First-principles data

PET-OMat-S (machine-learned potential) predicts that Zn2SnSiAs4 (I-42m) (remark: without LO-TO splitting) has an ω$_{max}$(Γ) of 386 cm^-1.
PET-MAD-S 1.6 (machine-learned potential) gives intermetallic Mg$_6$CuZn (I4/mmm, No. 139) (remark: without LO-TO splitting) an ω$_{max}$(Γ) of 259 cm^-1.
rVV10 predicts that YBiO2I2 (P4mm) (remark: without LO-TO splitting) has an ω$_{max}$(Γ) of 450 cm^-1.
PBEsol gives intermetallic TaNb$_{10}$ (C2/m, No. 12) (remark: without LO-TO splitting) an ω$_{max}$(Γ) of 215 cm^-1.
r2SCAN gives CoPt4Ni (P4/mmm) (remark: without LO-TO splitting) an ω$_{max}$(Γ) of 251 cm^-1.
PET-MAD-S 1.6 (machine-learned potential) predicts that Ti3SnC (P4/mbm) (remark: doubtful; without LO-TO splitting) has an ω$_{max}$(Γ) of 621 cm^-1.
SevenNet-0 (machine-learned potential) gives intermetallic Ni$_5$Al (Pmmn, No. 59) (remark: without LO-TO splitting) an ω$_{max}$(Γ) of 324 cm^-1.
PBEsol predicts that PtGaSi (P4/nmm) (remark: without LO-TO splitting) has an ω$_{max}$(Γ) of 317 cm^-1.
PET-OMAD-S (machine-learned potential) predicts that Y$_2$Sc$_2$AlN$_5$ (yttrium scandium aluminum nitride) (C2/m, No. 12) (remark: without LO-TO splitting) has an ω$_{max}$(Γ) of 622 cm^-1.
PET-MAD-S 1.6 (machine-learned potential) predicts that V$_4$AuAlC$_2$ (vanadium gold aluminum carbide) (P-6m2, No. 187) (remark: without LO-TO splitting) has an ω$_{max}$(Γ) of 703 cm^-1.
PBEsol predicts that intermetallic MnRuNiAl (F-43m, No. 216) (remark: without LO-TO splitting) has an ω$_{max}$(Γ) of 330 cm^-1.
PBEsol predicts that FrNa$_2$SbS$_4$ (I-42m, No. 121) (remark: without LO-TO splitting) has an ω$_{max}$(Γ) of 366 cm^-1.
PET-OMat-S (machine-learned potential) predicts that Nb2Sn3 (Cmce) (remark: without LO-TO splitting) has an ω$_{max}$(Γ) of 242 cm^-1.
PET-OMat-S (machine-learned potential) predicts that intermetallic MnAuZn$_2$ (I-4m2, No. 119) (remark: without LO-TO splitting) has an ω$_{max}$(Γ) of 197 cm^-1.
PBEsol gives MgPb$_2$Sn$_2$Se$_5$ (magnesium lead tin selenide) (Imm2, No. 44) (remark: without LO-TO splitting) an ω$_{max}$(Γ) of 211 cm^-1.
EAM (force field) gives intermetallic CoNi$_4$Cu (P4/mmm, No. 123) (remark: without LO-TO splitting) an ω$_{max}$(Γ) of 314 cm^-1.